DFT results

Calculations on MgCdCu2O4 (space group Pm) with PET-OMat-S (machine-learned potential) yield a wavenumber of the lowest-lying optical phonon at the Brillouin zone centre (negative if imaginary) of 58.09 cm-1.
Calculations on a free-standing 2D crystal of Bi₂Te₂Se (strained +2% along both in-plane axes) with PBE yield a wavenumber of the lowest-lying optical phonon at the Brillouin zone centre (negative if imaginary) of 33.55 cm-1.
Calculations on wurtzite gallium mononitride (space group P6₃mc, No. 186) (+0.8% biaxial strain parallel to (101̄0)) with PET-OMAD-S+D3(BJ) (machine-learned potential) yield a wavenumber of the lowest-lying optical phonon at the Brillouin zone centre (negative if imaginary) of 130.9 cm-1.
With PBE+D3(BJ), we obtain for sphalerite zinc telluride (+0.8% biaxial strain parallel to (001)) a wavenumber of the lowest-lying optical phonon at the Brillouin zone centre (negative if imaginary) of 192.1 cm-1.
With PET-OMat-S (machine-learned potential), we obtain for a free-standing 2D crystal of GeNBr a wavenumber of the lowest-lying optical phonon at the Brillouin zone centre (negative if imaginary) of 46.28 cm-1.
Calculations on fluorite-type cobalt disilicide (space group Fm3̄m, No. 225) (-1.6% biaxial strain parallel to (001)) with PET-MAD-S 1.6 (machine-learned potential) yield a wavenumber of the lowest-lying optical phonon at the Brillouin zone centre (negative if imaginary) of 284.1 cm-1.
Calculations on a free-standing 2D crystal of bismuth indium selenide (BiInSe₃) with MACE-MPA-0 (machine-learned potential) yield a wavenumber of the lowest-lying optical phonon at the Brillouin zone centre (negative if imaginary) of 18.63 cm-1.
Calculations on niobium tungsten vanadium oxide (NbWV₂O₈) (space group P2/m, No. 10) with MACE-MPA-0 (machine-learned potential) (remark: doubtful: it relaxed to a cell whose proportions differ from the given one's by over 8%) yield a wavenumber of the lowest-lying optical phonon at the Brillouin zone centre (negative if imaginary) of -153.9 cm-1.
With MACE-MPA-0 (machine-learned potential), we obtain for silver gold scandium oxide (AgAuSc₂O₄) (space group P6̄m2, No. 187) a wavenumber of the lowest-lying optical phonon at the Brillouin zone centre (negative if imaginary) of 43.02 cm-1.
Calculations on a free-standing 2D crystal of MoSe₂ (molybdenum(IV) selenide) (uniaxial strain of +1% parallel to the shortest primitive vector, no Poisson relaxation) with PET-MAD-S 1.6 (machine-learned potential) yield a wavenumber of the lowest-lying optical phonon at the Brillouin zone centre (negative if imaginary) of 154.1 cm-1.
Calculations on 6H-cadmium diiodide (space group P3̄m1, No. 164) (-3% biaxial strain parallel to (0001)) with PET-OMAD-S+D3(BJ) (machine-learned potential) yield a wavenumber of the lowest-lying optical phonon at the Brillouin zone centre (negative if imaginary) of 17.93 cm-1.
Calculations on β-tin Si (space group I41/amd) with PBEsol yield a wavenumber of the lowest-lying optical phonon at the Brillouin zone centre (negative if imaginary) of 124.3 cm-1.
In experiments on unstrained BeO (wurtzite, P63mc), the electronic permittivity is 2.95. With PBEsol, we obtain for wurtzite BeO (space group P63mc) (+1% uniaxial strain along [11-20]) a wavenumber of the lowest-lying optical phonon at the Brillouin zone centre (negative if imaginary) of 322.8 cm-1 and a mean high-frequency relative permittivity of 3.125.
Calculations on Zr₄CP₄ (space group I4/mmm, No. 139) (+1.5% (001) biaxial strain, out-of-plane dimension fixed) with PBEsol yield a wavenumber of the lowest-lying optical phonon at the Brillouin zone centre (negative if imaginary) of 35.38 cm-1.
Calculations on zirconium niobium nitride (ZrNbN₂) (space group P6̄m2, No. 187) (+1.5% biaxial strain parallel to (0001)) with SevenNet-l3i5 (machine-learned potential) yield a wavenumber of the lowest-lying optical phonon at the Brillouin zone centre (negative if imaginary) of 141.8 cm-1.
With MEAM (force field), we obtain for rock-salt titanium(III) nitride (ε = +1.5% along [111], all other strain components zero) a wavenumber of the lowest-lying optical phonon at the Brillouin zone centre (negative if imaginary) of 459.2 cm-1.
Calculations on Ba2CaWSe6 (space group I4/m) with PET-MAD-S 1.6 (machine-learned potential) yield a wavenumber of the lowest-lying optical phonon at the Brillouin zone centre (negative if imaginary) of 27.29 cm-1.
With LDA, we obtain for ordered Hg₀.₅Zn₀.₅S (space group R3m, No. 160) a wavenumber of the lowest-lying optical phonon at the Brillouin zone centre (negative if imaginary) of 37.22 cm-1.
With SevenNet-l3i5+D3(BJ) (machine-learned potential), we obtain for scandium zinc indium oxide (ScZnInO₄) (space group R3m, No. 160) (ε = -2.4% along [112̄0], all other strain components zero) a wavenumber of the lowest-lying optical phonon at the Brillouin zone centre (negative if imaginary) of 74.67 cm-1.
With PET-MAD-S 1.6 (machine-learned potential), we obtain for antifluorite dilithium telluride (ε = +2.25% along [001], all other strain components zero) a wavenumber of the lowest-lying optical phonon at the Brillouin zone centre (negative if imaginary) of 236.6 cm-1.
With PBE, we obtain for Cs2Ag2Br5I (space group Fmm2) a wavenumber of the lowest-lying optical phonon at the Brillouin zone centre (negative if imaginary) of 15.37 cm-1.
With PET-OMAD-S+D3(BJ) (machine-learned potential), we obtain for Bi₂Te₃ (dibismuth tritelluride) (space group R3̄m, No. 166) a wavenumber of the lowest-lying optical phonon at the Brillouin zone centre (negative if imaginary) of 45.60 cm-1.
With EAM (force field), we obtain for the Ti-W-Al-Ni compound TiWAl₂Ni₂ (space group Imm2, No. 44) a wavenumber of the lowest-lying optical phonon at the Brillouin zone centre (negative if imaginary) of 43.17 cm-1.
With PET-OMAD-S (machine-learned potential), we obtain for Os2CdZn4Ga (space group R-3m) a wavenumber of the lowest-lying optical phonon at the Brillouin zone centre (negative if imaginary) of 45.57 cm-1.
Calculations on YAlO₃ (yttrium monoaluminate) (space group R3̄c, No. 167) (+1.5% biaxial strain parallel to (0001)) with PBEsol yield a wavenumber of the lowest-lying optical phonon at the Brillouin zone centre (negative if imaginary) of 49.85 cm-1.
Calculations on InTe (indium(II) telluride) (space group P6₃/mmc, No. 194) (-3.6% (0001) biaxial strain, out-of-plane dimension fixed) with PBEsol+D3(BJ) yield a wavenumber of the lowest-lying optical phonon at the Brillouin zone centre (negative if imaginary) of 23.11 cm-1.
Calculations on KBaI₂Br (space group P4/mmm, No. 123) with PBEsol yield a wavenumber of the lowest-lying optical phonon at the Brillouin zone centre (negative if imaginary) of -54.91 cm-1.
Calculations on SnO2 (space group P42/nmc) with CHGNet 0.3.0 (machine-learned potential) yield a wavenumber of the lowest-lying optical phonon at the Brillouin zone centre (negative if imaginary) of -128.2 cm-1.
With MACE-MPA-0 (machine-learned potential), we obtain for the Ru-Rh-Co compound RuRh₂Co₃ (space group P3m1, No. 156) a wavenumber of the lowest-lying optical phonon at the Brillouin zone centre (negative if imaginary) of 73.21 cm-1.
Calculations on spinel HgAl₂S₄ with SevenNet-0+D3(BJ) (machine-learned potential) yield a wavenumber of the lowest-lying optical phonon at the Brillouin zone centre (negative if imaginary) of 71.46 cm-1.
With PBEsol, we obtain for ferroelectric orthorhombic hafnium(IV) oxide a wavenumber of the lowest-lying optical phonon at the Brillouin zone centre (negative if imaginary) of 120.0 cm-1.
With r2SCAN, we obtain for ReO3-type tungstia a wavenumber of the lowest-lying optical phonon at the Brillouin zone centre (negative if imaginary) of -267.4 cm-1.